Within r2SCAN, CuNi₇CoCa₃ in Cm, #8 is found to have a density ρ of 6.23 g/cm3, an energy above the lowest-energy combination of other phases of 45 meV/atom, a crystal binding energy relative to isolated atoms of 4.02 eV atom⁻¹ and a N(EF) of 0.65 per eV per atom.

Within r2SCAN, PdK₂P₂ in Cmcm, #63 is found to have a magnetic moment per atom of 0.0 Bohr magnetons per atom.